Calculated properties

| Compound | Symmetry | Case | Method | Remark | Result |
|---|---|---|---|---|---|
| Ta₅N₆ | P6₃/mcm, no. 193 | In diffusing interstitially | DFT (r2SCAN) | not checked against measurements; the ideal crystal is unstable in this method | energy of the true interstitial above the lowest form, where it takes a host atom's site 0.10 eV |
| Ta substituting for Ni at the Σ3 (111)[1-10] symmetric tilt grain boundary in CsCl-type NiAl | - | most stable site, one solute atom per 0.57 nm² | DFT (r2SCAN) | - | shortest Ta-Al distance from the solute 2.61 Å; shortest Ta-Ni distance from the solute 2.65 Å; Bader charge of the Ta solute -0.41 e; Voronoi volume of the Ta solute 13.1 Å³ |
| wurtzite AlN | P63mc | C on N's site next to Li on Al's site, charge -2, spin 1/2, about C3v symmetry, nucleus: N with 3 Al at 1.82 to 1.83 Å and 1 Li at 1.99 Å, 3.33 Å from the atom with the most spin, mean of 3 alike | hybrid DFT (HSE06) | - | net p spin on the atom (in its PAW sphere) 0.012 electrons |
| Ga-site vacancy close to the HfO₂/GaN(0001) interface | - | 6.1 Å into the GaN from interface 1, the Ga face, (0001), of GaN against HfO2, at a site bonded to 4 N | TASK | one site in one model; a metastable level in HSE06; not converged with the cell's size; the same calculation in HSE06 missed its lab check | transition level above valence band of GaN (-2/-3) 1.26 eV |
| amorphous In-Ga-Zn-O (In:Ga:Zn = 2:1:3) | - | Ga atom (bonded to 4 O at 1.81 to 1.86 Å), defect-free, quenched sample 5 | LAK on r²SCAN geometries | such values missed their lab check; a learned potential made the glass | quadrupole coupling C_Q of ⁷¹Ga 18.3 MHz |
| amorphous indium-gallium oxide (2:1 In:Ga) | - | O atom (bonded to 2 In and 1 Ga; 3.06 Å from the defect) at an O vacancy (charge 0; the missing O was bonded to 2 In and 1 Ga; nearest metals In at 1.6 Å, Ga at 1.7 Å, In at 2.6 Å, In at 3.3 Å and In at 3.6 Å) | DFT (r2SCAN) | not checked against measurements; a learned potential made the glass; with the core hole its sign may differ | initial-state O 1s binding-energy shift (relative to its element's mean in the defect-free film) -0.12 eV; initial-state O 1s binding-energy shift (relative to the same atom without the defect) -0.10 eV |
| RuAl(110) with 4.0 chlorine atoms per square nanometre on the terrace | - | etch step *RuCl + *Cl → RuCl2(g) (the Ru is an adatom, and takes Cl from the terrace), 1.00 nm² cell | RPBE//r²SCAN+rVV10 | not checked against measurements; its electronic state is in doubt; r2SCAN+rVV10's magnetism here may be an artefact; the product is barely a minimum | reaction energy (to the adsorbed products, before desorption) 0.59 eV |
| Si₃N₄ (amorphous, surface NH₂: 4.3 nm⁻², surface NH: 4.3 nm⁻²) | - | etch step (*N)2(*NH)Si(NH2) + HF(g) + HF(g) → (*N)2SiF(NH2)···*NH2 + HF(g) (HF adding across the Si-N back bond (to *NH), with a second HF as the proton's relay), at the Si that starts bonded to N at 1.71, N at 1.71, N at 1.81 and N at 1.85 Å, 1.16 nm² cell | RPBE//r²SCAN+rVV10 | not checked against measurements; a proton is already shared or passed in the adsorbed state; one patch of a glass that a learned potential made; one site of one small amorphous model; the surface is metastable, as it has a lower form | co-adsorption energy of both molecules before reaction (negative if bound) -1.16 eV |
| amorphous In-Ga-Zn oxide (In:Ga:Zn = 1:4:1) | - | Zn atom (bonded to 4 O; 3.64 Å from the defect) at an O vacancy (charge 0; the missing O was bonded to 2 Ga and 1 Zn; nearest metals Ga at 1.5 Å, Ga at 1.6 Å, Zn at 2.2 Å, Zn at 3.6 Å and Zn at 3.6 Å) | DFT (r2SCAN) | not checked against measurements; a learned potential made the glass; with the core hole its sign may differ | initial-state Zn 1s binding-energy shift (relative to its element's mean in the defect-free film) 0.23 eV; initial-state Zn 1s binding-energy shift (relative to the same atom without the defect) 0.01 eV |
| amorphous In-Ga-Zn-O (In:Ga:Zn = 1:1:2) | - | Ga atom (neighbours O at 1.89, 1.96 and 2.20 Å; H at 1.79 Å; nearest metal Ga at 2.83 Å; 1.79 Å from the defect) with the most spin in its sphere at an O vacancy holding one H (charge 0; as H on metal; the missing O was bonded to 1 In, 1 Ga and 1 Zn; nearest metals In at 2.0 Å, Zn at 2.2 Å, Ga at 2.4 Å, Zn at 3.1 Å and Zn at 3.2 Å) | LAK on r²SCAN geometries | a learned potential made the glass; it may ionize in a larger cell; this form is never the stable one in HSE06 | net s spin on the atom (in its PAW sphere) 0.185 electrons; net p spin on the atom (in its PAW sphere) 0.084 electrons; net d spin on the atom (in its PAW sphere) -0.004 electrons |
| interstitial H near the interface of nitrided SiO2 on Si0.75Ge0.25(110) strained to Si | - | 0.5 Å into the amorphous SiO2 from interface 1, bonded to 1 N at charge +1, bonded to 1 Si at charge -1 | DFT (r2SCAN) | one site in one model; one charge is only metastable; the H stays a proton, with its electrons on the stack's own atoms; the same calculation in HSE06 missed its lab check | transition level above valence band of Si0.75Ge0.25 (+1/0) 1.08 eV |
| atomic Al adsorbed on Al/Co-terminated CoAl(110) precovered with 7.7 Al(CH3) per nm² | - | 0.91 nm² cell | rev-vdW-DF2 | - | work function change on adsorption 0.08 eV; highest harmonic wavenumber of the adsorbate 286 cm-1 |
| gaseous As(tBu)Cl2 | - | name: (tert-butyl)dichloroarsine | binary-encounter-Bethe (BEB) theory on G0W0 levels//ωB97X-D3(BJ) | not checked against measurements | total electron-impact ionization cross section at 70 eV 22.4 Å²; total electron-impact ionization cross section at 100 eV 21.4 Å²; total electron-impact ionization cross section at 200 eV 16.5 Å²; total electron-impact ionization cross section at 500 eV 9.42 Å²; total electron-impact ionization cross section at 1000 eV 5.64 Å² |
| monoclinic HfO₂, space group P21/c, with Al on 3.12% and P on 3.12% of cation sites | - | stress-free, one quasi-random Hf30AlPO64 cell | DFT (PBEsol) | not checked against measurements | mean optical permittivity 4.85 |
| aqueous oxidation of the Si-As bond of SiH2(OH)-AsH2 (a cluster model of arsenic-doped silicon) by peracetic acid | - | 3 further explicit waters, etchant at 1 mol/L, an alternative to the lowest path found, multistep oxidation | ωB97M-V/C-PCM//B3LYP-D4 | this method missed its lab check | Gibbs energy barrier at 25 °C (largest rise from the reactants or any minimum reached first) 102.2 kJ/mol |
| O-doped GaP (F-43m, 3.9×10²⁰ cm⁻³, 1.56% of P sites substituted) | - | periodic array of neutral dopants, at the undoped r2SCAN lattice, no spin-orbit coupling | TASK on r²SCAN geometries | not checked against measurements | theoretical mean energy of the minority-spin impurity band in the gap (above the valence band edge) 1.86 eV; theoretical bottom of the minority-spin impurity band in the gap (above the valence band edge) 1.45 eV; theoretical top of the minority-spin impurity band in the gap (above the valence band edge) 1.99 eV; filling of the minority-spin impurity band in the gap 5 %; share on O of the minority-spin impurity band in the gap 8 %; share on O's neighbors of the minority-spin impurity band in the gap 37 % |
| Ga3AlP4 | P-43m | Ni on Al's site, an ordered alloy | hybrid DFT (HSE06) | this method missed its lab check on levels | zero phonon line (hole capture at charge -2) 1.68 eV; relaxation energy (hole capture at charge -2) 0.17 eV; mean phonon energy (hole capture at charge -2) 29 meV; lower bound on the Huang Rhys factor (hole capture at charge -2) 6.0; classical barrier to nonradiative capture (hole capture at charge -2) 3.26 eV; emission peak if radiative (hole capture at charge -2) 1.51 eV |
| elementary step BH₂OC(CF₃)(CHC(CF₃)(O))* → BHOC(CF₃)(CHC(CF₃)(O))* + H* over the Ru(0001) slab | - | - | RPBE//rev-vdW-DF2 | a lower, chelated state may have been missed; DFT didn't follow the whole path | activation barrier from the adsorbed reactant 0.09 eV |
| monoclinic gallia | - | complex formed by Ca incorporated on the Ga sublattice and Cl incorporated on the O sublattice (Ca_Ga–Cl_O), charge +1, spin 1/2, on the O site with 3 Ga at a mean 1.91 Å and the Ga site with 6 O at a mean 2.00 Å, about C1 symmetry, nucleus: Ga with 4 O at 1.83 to 1.87 Å, 4.32 Å from the atom with the most spin | DD-PBE0 on HSE06 geometries | - | quadrupole coupling eQVzz/h of ⁶⁹Ga 15.6 MHz; net spin on the atom (in its Voronoi cell) 0.001 electrons |
| CH₃OH* → CH₂OH* + H* on Rh(111) already carrying 11.9 × 10¹⁴ F adatoms/cm² | - | 1.01 nm² cell | harmonic transition-state theory on optB88-vdW//rev-vdW-DF2 | the same calculation in rev-vdW-DF2 missed its lab check on clean surfaces' barriers; includes a transfer of charge that depends on the cell, and is probably overstated; the barrier may be too high, as the path starts above the reactants' lowest state; only an estimate, as no saddle converged | log10 of the backward rate constant in s⁻¹ (300 °C, per site at unit coverages) 2.0 |
| dipalladium silicide (Pd₂Si) | P6̄2m, no. 189 | Na diffusing interstitially | PBEsol on r²SCAN geometries | not checked against measurements | migration barrier (along [001]) 2.65 eV; solution energy at the highest saddle (against bulk Na) 4.17 eV |
| Ge–O bond cleavage in GeH(SiH₃)₂-OH (a cluster model of SiGe) by HF together with H₃O⁺ in aqueous solution | - | 3 further explicit waters, etchant at 1 mol/L, its parts already together, associative path | ωB97M-V/SMD//B3LYP-D4 | this method missed its lab check | electronic energy of the first transition state relative to the separated reactants (Ge-F forms and H transfer) -42.6 kJ/mol; electronic energy of the intermediate relative to the separated reactants (adduct) -60.9 kJ/mol; electronic energy of the product complex relative to the separated reactants -62.0 kJ/mol |
| elemental silicon-I | - | complex formed by a substitutional Au dopant and a substitutional Sn dopant (Au_Si–Sn_Si), in its lowest form at each charge | DD-r²SCAN | the spin is unsure | lowest principal value of the elastic dipole (positive if it expands the crystal) (charge 0) -0.4 eV; middle principal value of the elastic dipole (positive if it expands the crystal) (charge 0) 8.8 eV; highest principal value of the elastic dipole (positive if it expands the crystal) (charge 0) 16.9 eV |
| amorphous HfO2 between Ti3AlC(001) electrodes | - | Al atom (bonded to 1 Cl at 2.24 Å and 8 Ti at 2.66 to 3.20 Å; bonded to the added Cl; 0.3 Å into the electrode from the electrode's outer plane) at Cl on O's site (1.9 Å into the amorphous HfO2 from the electrode's outer plane) in a stack | r²SCAN ΔSCF | atoms' shifts narrowly missed their lab check; one small model of the interface; the stack's own moments are left out; the frozen core made Al's shifts 12% off in test molecules | core-level Al 2p binding-energy shift (relative to the mean line inside the electrode without the defect) 0.43 eV |